DFT results

Meep, on r²SCAN with the gap of HSE06 predicts that Rb₃Y₂ScSe₂S₄ (space group P3̄m1) has a wire-grid extinction ratio (ER) at λ = 193 nm of 30.0 dB and a pass-axis transmittance of the wire grid at 193 nm of 31 %. Meep, on r²SCAN gives DyMg₃Ni₈ (space group R3m) a wire-grid extinction ratio (ER) at λ = 193 nm of 10.5 dB and a pass-axis transmittance of the wire grid at 193 nm of 26 %. Meep, on r²SCAN predicts that CoMn5N4 (space group P4/mmm) has a wire-grid extinction ratio (ER) at λ = 193 nm of 20.0 dB and a pass-axis transmittance of the wire grid at 193 nm of 27 %. Meep, on r²SCAN with the gap of HSE06 gives Pd5Au2O8 (space group C2/m) a wire-grid extinction ratio (ER) at λ = 193 nm of 37.4 dB and a pass-axis transmittance of the wire grid at 193 nm of 26 %. Meep, on r²SCAN with the gap of HSE06 predicts that alpha-lithium pentaferrite has a wire-grid extinction ratio (ER) at λ = 193 nm of 25.9 dB and a pass-axis transmittance of the wire grid at 193 nm of 28 %. Meep, on r²SCAN with the gap of HSE06 predicts that Zn7InCrSn3ON11 (space group Pm) has a wire-grid extinction ratio (ER) at λ = 193 nm of 57.0 dB and a pass-axis transmittance of the wire grid at 193 nm of 28 %. Meep, on r²SCAN predicts that rhenium triboride (space group P6̄m2) has a wire-grid extinction ratio (ER) at λ = 193 nm of 28.7 dB and a pass-axis transmittance of the wire grid at 193 nm of 28 %. Meep, on r²SCAN+rVV10 with the gap of G0W0 from r²SCAN predicts that orthorhombic ZnSnN2 (space group Pna21) (gap: G0W0, wavelength: 193, period: 100, width: 30, height: 150) has a wire-grid extinction ratio (ER) at λ = 193 nm of 35.6 dB and a pass-axis transmittance of the wire grid at 193 nm of 26 %. Meep, on r²SCAN with the gap of HSE06 gives CaDyTiNbO₄N₂ (space group Pc) a wire-grid extinction ratio (ER) at λ = 193 nm of 39.8 dB and a pass-axis transmittance of the wire grid at 193 nm of 27 %. an index that was given by hand gives BaY₂S₄ (space group Pnma) (gap: HSE06, wavelength: 193, period: 100, width: 30, height: 150) (remark: a lower bound, with an index that was given by hand) a wire-grid extinction ratio (ER) at λ = 193 nm of 64.4 dB. Meep, on r²SCAN with the gap of HSE06 predicts that MoSi₂N₄ (space group P6₃/mmc) has a wire-grid extinction ratio (ER) at λ = 193 nm of 37.2 dB and a pass-axis transmittance of the wire grid at 193 nm of 18 %. Meep, on r²SCAN+U with the gap of HSE06 predicts that ZnV2O6 (space group Pbcn) has a wire-grid extinction ratio (ER) at λ = 193 nm of 29.3 dB and a pass-axis transmittance of the wire grid at 193 nm of 28 %. Meep, on r²SCAN+rVV10 with the gap of HSE06 gives Sb₄O₄BrF₃ (space group Pc) a wire-grid extinction ratio (ER) at λ = 193 nm of 48.1 dB and a pass-axis transmittance of the wire grid at 193 nm of 28 %. Meep, on r²SCAN+rVV10 with the gap of HSE06 gives Sn₁₇Te₇S₂₄Cl₂₀ (space group P1) a wire-grid extinction ratio (ER) at λ = 193 nm of 34.0 dB and a pass-axis transmittance of the wire grid at 193 nm of 27 %. Meep, on r²SCAN with the gap of HSE06 predicts that La₃Mg₂Nb₃O₁₄ (space group P1) has a wire-grid extinction ratio (ER) at λ = 193 nm of 38.4 dB and a pass-axis transmittance of the wire grid at 193 nm of 25 %. Meep, on r²SCAN+U with the gap of HSE06 predicts that copper divanadate (space group P2₁/c) (gap: HSE06, wavelength: 193, period: 100, width: 29, height: 150) has a wire-grid extinction ratio (ER) at λ = 193 nm of 57.9 dB and a pass-axis transmittance of the wire grid at 193 nm of 30 %. Meep, on r²SCAN+rVV10 with the gap of HSE06 predicts that Ba2PdO3 (space group Immm) has a wire-grid extinction ratio (ER) at λ = 193 nm of 36.9 dB and a pass-axis transmittance of the wire grid at 193 nm of 29 %. Meep, on r²SCAN with the gap of HSE06 predicts that Ni2MnO3 (space group P-3m1) has a wire-grid extinction ratio (ER) at λ = 193 nm of 14.4 dB and a pass-axis transmittance of the wire grid at 193 nm of 39 %. Meep, on r²SCAN with the gap of HSE06 gives Ca₆Pd₃RhO₁₂ (space group P1̄) a wire-grid extinction ratio (ER) at λ = 193 nm of 37.5 dB and a pass-axis transmittance of the wire grid at 193 nm of 25 %. Meep, on r²SCAN with the gap of HSE06 predicts that ordered Ba₀.₅Sr₀.₅C₂ (space group Cmmm) has a wire-grid extinction ratio (ER) at λ = 193 nm of 14.1 dB and a pass-axis transmittance of the wire grid at 193 nm of 46 %. Meep, on r²SCAN+rVV10 predicts that BiInO₂ (space group R3̄m) has a wire-grid extinction ratio (ER) at λ = 193 nm of 13.2 dB and a pass-axis transmittance of the wire grid at 193 nm of 26 %. Meep, on r²SCAN with the gap of G0W0 from r²SCAN predicts that NaNbSiO₅ (space group P2₁/c) (gap: G0W0, wavelength: 193, period: 100, width: 30, height: 150) has a wire-grid extinction ratio (ER) at λ = 193 nm of 12.0 dB and a pass-axis transmittance of the wire grid at 193 nm of 34 %. Meep, on r²SCAN+rVV10 with the gap of HSE06 predicts that Hg3As4O8 (space group P21/c) has a wire-grid extinction ratio (ER) at λ = 193 nm of 38.8 dB and a pass-axis transmittance of the wire grid at 193 nm of 29 %. Meep, on r²SCAN with the gap of HSE06 gives Ac2Ti2O7 (space group Pnma) a wire-grid extinction ratio (ER) at λ = 193 nm of 55.6 dB and a pass-axis transmittance of the wire grid at 193 nm of 27 %. Meep, on r²SCAN+D4 with the gap of HSE06 predicts that Ac₂HPO₂ (space group Imm2) has a wire-grid extinction ratio (ER) at λ = 193 nm of 22.9 dB and a pass-axis transmittance of the wire grid at 193 nm of 28 %. Meep, on r²SCAN with the gap of HSE06 gives Li₄Sr₃Ge₂N₆ (space group C2/m) a wire-grid extinction ratio (ER) at λ = 193 nm of 42.9 dB and a pass-axis transmittance of the wire grid at 193 nm of 27 %. Meep, on r²SCAN with the gap of HSE06 gives SrZn₂N₂ (space group P3̄m1) (gap: HSE06, wavelength: 193, period: 100, width: 30, height: 150) a wire-grid extinction ratio (ER) at λ = 193 nm of 31.9 dB and a pass-axis transmittance of the wire grid at 193 nm of 28 %. Meep, on r²SCAN+U with the gap of HSE06 predicts that CuTaO₃ (space group C2/m) has a wire-grid extinction ratio (ER) at λ = 193 nm of 37.3 dB and a pass-axis transmittance of the wire grid at 193 nm of 24 %. Meep, on r²SCAN with the gap of HSE06 predicts that BiGeSbO₆ (space group P312) (gap: HSE06, wavelength: 193, period: 100, width: 30, height: 150) has a wire-grid extinction ratio (ER) at λ = 193 nm of 34.8 dB and a pass-axis transmittance of the wire grid at 193 nm of 26 %. Meep, on r²SCAN+rVV10 gives As₃Se₄ (space group C2/m) a wire-grid extinction ratio (ER) at λ = 193 nm of 5.4 dB and a pass-axis transmittance of the wire grid at 193 nm of 19 %. Meep, on r²SCAN with the gap of HSE06 predicts that Tl₂AgBrCl₂ (space group P1) has a wire-grid extinction ratio (ER) at λ = 193 nm of 36.1 dB and a pass-axis transmittance of the wire grid at 193 nm of 26 %. Meep, on r²SCAN with the gap of HSE06 gives SrLuNiH₅ (space group P2₁/m) a wire-grid extinction ratio (ER) at λ = 193 nm of 40.5 dB and a pass-axis transmittance of the wire grid at 193 nm of 26 %.